Computed values

Compound & Symmetry & Method & Result \\
\hline
Na2UCl6 & P42/mnm & r2SCAN+U & conduction-band density-of-states effective mass 15 m_e; effective conduction band density of states (300 K) 1.4e+21 cm^-3; spacing of the two lowest conduction bands in the spin channel of the CBM 0.00 eV; spin splitting between the conduction band edges 0.93 eV; hole eff. mass 32 m_e; hole DOS mass m$_{dh}$ 14 m_e \\
monoclinic Ba$_{2}$SnAsP & P2$_{1}$/m & r2SCAN+rVV10 & conduction-band density-of-states effective mass 1.9 m_e; effective conduction band density of states (300 K) 6.5e+19 cm^-3; E$_{CB2}$ − E$_{CB1}$ 0.32 eV; hole eff. mass 0.91 m_e; hole DOS mass m$_{dh}$ 1.7 m_e; hole effective density of states (Nv) at room temperature 5.6e+19 cm^-3 \\
orthorhombic BaLu$_{2}$CoO$_{5}$ & Pnma & r2SCAN+U & conduction-band density-of-states effective mass 6.1 m_e; effective conduction band density of states (300 K) 3.7e+20 cm^-3; spacing of the two lowest conduction bands in the spin channel of the CBM 0.00 eV; hole eff. mass 34 m_e; hole DOS mass m$_{dh}$ 16 m_e; hole effective density of states (Nv) at room temperature 1.7e+21 cm^-3 \\
Rb3IO4 & Imm2 & r²SCAN & conduction-band density-of-states effective mass 3.2 m_e; effective conduction band density of states (300 K) 1.4e+20 cm^-3; E$_{CB2}$ − E$_{CB1}$ 1.57 eV; hole eff. mass 3.0 m_e; hole DOS mass m$_{dh}$ 9.3 m_e; hole effective density of states (Nv) at room temperature 7.1e+20 cm^-3 \\
orthorhombic CaPb$_{3}$S$_{4}$ & Cmmm & r2SCAN+rVV10 & conduction-band density-of-states effective mass 0.26 m_e; effective conduction band density of states (300 K) 3.3e+18 cm^-3; E$_{CB2}$ − E$_{CB1}$ 0.23 eV; hole eff. mass 0.16 m_e; hole DOS mass m$_{dh}$ 0.16 m_e; hole effective density of states (Nv) at room temperature 1.6e+18 cm^-3 \\
KInCl2 & P4/mmm & r2SCAN+rVV10 & conduction-band density-of-states effective mass 0.72 m_e; effective conduction band density of states (300 K) 1.5e+19 cm^-3; E$_{CB2}$ − E$_{CB1}$ 0.59 eV; hole eff. mass 0.33 m_e; hole DOS mass m$_{dh}$ 0.50 m_e; hole effective density of states (Nv) at room temperature 8.9e+18 cm^-3 \\
rhombohedral Ra$_{2}$BiAt & R-3m & r2SCAN+rVV10 & conduction-band density-of-states effective mass 0.15 m_e; effective conduction band density of states (300 K) 1.4e+18 cm^-3; E$_{CB2}$ − E$_{CB1}$ 1.50 eV; hole eff. mass 2.5 m_e; hole DOS mass m$_{dh}$ 9.5 m_e; hole effective density of states (Nv) at room temperature 7.4e+20 cm^-3 \\
tetragonal Zn$_{2}$SnGeP$_{4}$ & I-4 & r²SCAN & conduction-band density-of-states effective mass 0.44 m_e; effective conduction band density of states (300 K) 7.4e+18 cm^-3; E$_{CB2}$ − E$_{CB1}$ 0.22 eV; hole eff. mass 0.41 m_e; hole DOS mass m$_{dh}$ 1.4 m_e; hole effective density of states (Nv) at room temperature 4e+19 cm^-3 \\
triclinic C$_{8}$H$_{18}$Cu$_{3}$N$_{12}$O$_{6}$S$_{2}$ & P-1 & r2SCAN+rVV10 & conduction-band density-of-states effective mass 10 m_e; effective conduction band density of states (300 K) 8.3e+20 cm^-3; spacing of the two lowest conduction bands in the spin channel of the CBM 0.12 eV; spin splitting between the conduction band edges 2.61 eV; hole eff. mass 8.0 m_e; hole DOS mass m$_{dh}$ 3.8 m_e \\
monoclinic Rb$_{2}$CeYS$_{4}$ & P2/m & r2SCAN+rVV10 & conduction-band density-of-states effective mass 0.79 m_e; effective conduction band density of states (300 K) 1.8e+19 cm^-3; spacing of the two lowest conduction bands in the spin channel of the CBM 0.01 eV; spin splitting between the conduction band edges 0.07 eV; hole DOS mass m$_{dh}$ 14 m_e; hole effective density of states (Nv) at room temperature 1.3e+21 cm^-3 \\
tetragonal ZnBeTe$_{2}$ & I-42d & r2SCAN+rVV10 & conduction-band density-of-states effective mass 0.72 m_e; effective conduction band density of states (300 K) 1.5e+19 cm^-3; E$_{CB2}$ − E$_{CB1}$ 0.05 eV; hole eff. mass 0.46 m_e; hole DOS mass m$_{dh}$ 1.4 m_e; hole effective density of states (Nv) at room temperature 4e+19 cm^-3 \\
Li4IBr2Cl & Pmn21 & r2SCAN+rVV10 & conduction-band density-of-states effective mass 0.41 m_e; effective conduction band density of states (300 K) 6.6e+18 cm^-3; E$_{CB2}$ − E$_{CB1}$ 1.23 eV; hole eff. mass 5.1 m_e; hole DOS mass m$_{dh}$ 9.7 m_e; hole effective density of states (Nv) at room temperature 7.6e+20 cm^-3 \\
trigonal CsTlCaBr$_{6}$ & P312 & r2SCAN+rVV10 & conduction-band density-of-states effective mass 0.99 m_e; effective conduction band density of states (300 K) 2.5e+19 cm^-3; E$_{CB2}$ − E$_{CB1}$ 3.81 eV; hole eff. mass 7.6 m_e; hole DOS mass m$_{dh}$ 11 m_e; hole effective density of states (Nv) at room temperature 9.3e+20 cm^-3 \\
C5H4NI & Fdd2 & r2SCAN+rVV10 & conduction-band density-of-states effective mass 6.5 m_e; effective conduction band density of states (300 K) 4.2e+20 cm^-3; E$_{CB2}$ − E$_{CB1}$ 0.20 eV; hole eff. mass 1.6 m_e; hole DOS mass m$_{dh}$ 5.9 m_e; hole effective density of states (Nv) at room temperature 3.6e+20 cm^-3 \\
triclinic Rb$_{2}$Se$_{3}$O$_{7}$ & P-1 & r²SCAN & conduction-band density-of-states effective mass 8.6 m_e; effective conduction band density of states (300 K) 6.3e+20 cm^-3; E$_{CB2}$ − E$_{CB1}$ 0.00 eV; hole eff. mass 9.2 m_e; hole DOS mass m$_{dh}$ 8.7 m_e; hole effective density of states (Nv) at room temperature 6.5e+20 cm^-3 \\
tetragonal Na$_{2}$UTaO$_{6}$ & P4mm & r2SCAN+U & conduction-band density-of-states effective mass 5.0 m_e; effective conduction band density of states (300 K) 2.8e+20 cm^-3; spacing of the two lowest conduction bands in the spin channel of the CBM 0.03 eV; hole DOS mass m$_{dh}$ 33 m_e; hole effective density of states (Nv) at room temperature 4.7e+21 cm^-3; spacing between the uppermost valence band and the next one of like spin 1.05 eV \\